Simulation summary

| Crystal | Symmetry | Case | Functional | Result |
|---|---|---|---|---|
| alpha-quartz SiO₂ | P3₂21, No. 154 | (101̄0)-plane biaxial strain: -1.2% | PBE | strain energy per atom 1.347 meV/atom; half-trace of the in-plane stress tensor (compression negative) -1.128 GPa |
| Zr2TiSnS8 | C2/m | +1.6% biaxial strain in the (100) plane | PBE | strain energy per atom 2.260 meV/atom; half-trace of the in-plane stress tensor (compression negative) 0.933 GPa |
| Ru3PtNi3Ge4 | P3m1 | -0.75% biaxial strain in the (0001) plane | MACE-MPA-0 (machine-learned potential) | strain energy per atom 1.466 meV/atom; half-trace of the in-plane stress tensor (compression negative) -2.195 GPa |
| Ru₂Ir₂Cu₃Al₇ | P4mm, No. 99 | (100)-plane biaxial strain: -1.2% | PET-OMAD-S (machine-learned potential) | strain energy per atom 2.798 meV/atom; half-trace of the in-plane stress tensor (compression negative) -2.907 GPa |
| YInF₆ | P4/mmm, No. 123 | (110)-plane biaxial strain: +0.75% | PET-MAD-S 1.6 (machine-learned potential) | strain energy per atom 0.901 meV/atom; half-trace of the in-plane stress tensor (compression negative) 0.998 GPa |
| In₂GaPAs₂ | P3m1, No. 156 | +2% strain applied along the [0001] axis | r2SCAN | strain energy per atom 3.628 meV/atom; axial stress under uniaxial loading (tensile positive) 2.280 GPa |
| Sr2PdO3 | Immm | -1% uniaxial strain along [001] | WC | strain energy per atom 1.271 meV/atom; axial stress under uniaxial loading (tensile positive) -2.773 GPa |
| WCu5 | P6322 | +3.6% shear strain between [1-100] and [11-20] | EAM (force field) | strain energy per atom -15.58 meV/atom; shear stress σ_s -2.734 GPa |
| TaW | Cmmm, No. 65 | +3% strain applied along the [010] axis | SevenNet-0 (machine-learned potential) | strain energy per atom 7.010 meV/atom; axial stress under uniaxial loading (tensile positive) 4.339 GPa |
| TiSi₂O₆ | C222, No. 21 | (001)-plane biaxial strain: -2% | CHGNet 0.3.0 (machine-learned potential) | strain energy per atom 3.592 meV/atom; half-trace of the in-plane stress tensor (compression negative) -1.758 GPa |
| InAlO3 | P63/mmc | +1% biaxial strain in the (0001) plane, other dimensions held | PBEsol | strain energy per atom 2.673 meV/atom; half-trace of the in-plane stress tensor (compression negative) 4.276 GPa |
| CuSnO₂ | - | 2D sheet, biaxially strained in plane by +1.5% | PBEsol | strain energy per atom 5.041 meV/atom; average in-plane stress (tensile positive) 1.563 N/m |
| Sn₂SiGe₃ | P3m1, No. 156 | (0001)-plane biaxial strain: +1.5% | PET-OMAD-S (machine-learned potential) | strain energy per atom 4.232 meV/atom; half-trace of the in-plane stress tensor (compression negative) 1.691 GPa |
| Ti₆CN₅ | P2/m, No. 10 | -1.5% strain applied along the [010] axis | MACE-MPA-0 (machine-learned potential) | strain energy per atom 2.996 meV/atom; axial stress under uniaxial loading (tensile positive) -6.677 GPa |
| ordered Hf₀.₅Zr₀.₅O₂ | P4̄m2, No. 115 | +3% strain applied along the [001] axis | PBE | strain energy per atom 6.766 meV/atom; axial stress under uniaxial loading (tensile positive) 6.386 GPa |
| Zr₃Ge₃N₈ | Imm2, No. 44 | +2% strain applied along the [001] axis | PBE | strain energy per atom 2.289 meV/atom; axial stress under uniaxial loading (tensile positive) 3.086 GPa |
| BO₂N | - | 2D sheet, +0.5% in-plane uniaxial strain perpendicular to the shortest lattice vector | rev-vdW-DF2 | strain energy per atom 0.166 meV/atom; uniaxial stress (tension positive) 0.666 N/m |
| Nb₂InC MAX phase | P6₃/mmc, No. 194 | +1.5% biaxial strain parallel to (112̄0), zero out-of-plane strain | CHGNet 0.3.0 (machine-learned potential) | strain energy per atom 5.208 meV/atom; half-trace of the in-plane stress tensor (compression negative) 3.081 GPa |
| wurtzite InSb | - | +1.6% uniaxial deformation along [11̄00], cell otherwise fixed | SevenNet-0 (machine-learned potential) | strain energy per atom 1.578 meV/atom; axial stress under uniaxial loading (tensile positive) 0.851 GPa |
| SnSi5C6 | C2 | +2.4% biaxial strain in the (100) plane, other dimensions held | SevenNet-0 (machine-learned potential) | strain energy per atom 19.47 meV/atom; half-trace of the in-plane stress tensor (compression negative) 10.95 GPa |
| ordered Hg₀.₂₅Mg₀.₇₅S₀.₅Se₀.₅ | P3m1, No. 156 | -3% biaxial strain parallel to (112̄0), zero out-of-plane strain | PBEsol | strain energy per atom 17.55 meV/atom; half-trace of the in-plane stress tensor (compression negative) -3.892 GPa |
| Cu₂O | Pn3̄m, No. 224 | (001)-plane biaxial strain: +0.8% | CHGNet 0.3.0 (machine-learned potential) | strain energy per atom 0.112 meV/atom; half-trace of the in-plane stress tensor (compression negative) 0.222 GPa |
| ZrMo₂O₈ | - | 2D sheet, +3.2% in-plane uniaxial strain perpendicular to the shortest lattice vector | PBEsol | strain energy per atom 4.207 meV/atom; uniaxial stress (tension positive) 1.785 N/m |
| NiAl | R-3m | +4.5% biaxial strain in the (0001) plane, other dimensions held | MEAM (force field) | strain energy per atom 37.26 meV/atom; half-trace of the in-plane stress tensor (compression negative) 9.214 GPa |